We ran r2SCAN on LiGaPO4F (P-1, #2) and found that its closest P–O contact distance is 1.52 Å, its closest Ga–O contact distance is 1.90 Å and its closest Li–F contact distance is 1.90 Å.
When Au2AgPt (Cmmm, #65) is calculated with r2SCAN, the closest Ag–Au contact distance is 2.85 Å and the closest Pt–Au contact distance is 2.85 Å.
When Al3AuSc2 (R-3m, #166) is calculated with r2SCAN, the closest Au–Al contact distance is 2.65 Å and the closest Sc–Al contact distance is 3.11 Å.
We ran r2SCAN on Ir2Fe (C2/m, #12) and found that its smallest iridium–iridium separation d_min is 2.62 Å and its closest Fe–Ir contact distance is 2.64 Å.
When In2CuPd3 (P4/mmm, #123) is calculated with r2SCAN, the closest Pd–Cu contact distance is 2.68 Å and the closest Pd–In contact distance is 2.75 Å.
When Zn3LaAs3 (Pnma, #62) is calculated with r2SCAN, the closest Zn–As contact distance is 2.46 Å and the closest La–As contact distance is 3.06 Å.
When C12H16FNO5 (P21, #4) is calculated with r2SCAN+rVV10, the closest H–O contact distance is 0.97 Å, the closest H–N contact distance is 1.02 Å, the closest C–H contact distance is 1.08 Å, the closest C–F contact distance is 1.36 Å, the closest C–N contact distance is 1.38 Å and the closest C–O contact distance is 1.42 Å.
We ran r2SCAN on AlRh5Sc2B2 (P4/mbm, #127) and found that its closest Rh–B contact distance is 2.18 Å, its closest Rh–Al contact distance is 2.60 Å and its closest Sc–B contact distance is 2.63 Å.
We ran r2SCAN on In6Ir4Sr (I-42m, #121) and found that its closest Ir–In contact distance is 2.61 Å and its closest Sr–Ir contact distance is 3.40 Å.
When Sn2Y3 (P4/mbm, #127) is calculated with r2SCAN, the smallest tin–tin separation d_min is 3.01 Å and the closest Y–Sn contact distance is 3.14 Å.
When Pt6NbY (P4/mmm, #123) is calculated with r2SCAN, the closest Nb–Pt contact distance is 2.77 Å, the smallest platinum–platinum separation d_min is 2.77 Å and the closest Y–Pt contact distance is 2.85 Å.
We ran r2SCAN on ReAm6O12 (R-3, #148) and found that its closest Re–O contact distance is 1.97 Å and its closest Am–O contact distance is 2.24 Å.
We ran r2SCAN+rVV10 on Mg4CsSb3 (P4/mmm, #123) and found that its closest Mg–Sb contact distance is 2.81 Å and its closest Cs–Sb contact distance is 4.08 Å.
We ran r2SCAN on In2Ag4MgCa (R-3m, #166) and found that its closest Mg–Ag contact distance is 2.76 Å, its closest Ag–In contact distance is 2.87 Å and its closest Ca–Ag contact distance is 3.06 Å.
We ran r2SCAN+rVV10 on C4H4Ag2O4S (P21/c) and found that its closest H–C contact distance is 1.09 Å, its closest C–O contact distance is 1.25 Å, its closest C–S contact distance is 1.81 Å and its closest Ag–O contact distance is 2.23 Å.
When Ba8Rh3Se (R-3m) is calculated with r2SCAN+rVV10, the closest Ba–Rh contact distance is 3.03 Å and the closest Ba–Se contact distance is 3.20 Å.